Crystal & Symmetry & Functional & Longest center-to-vertex distance in the Co coordination polyhedron [Å] \\
\hline
Hf2CoN & Cmcm & r2SCAN meta-GGA & 2.822 \\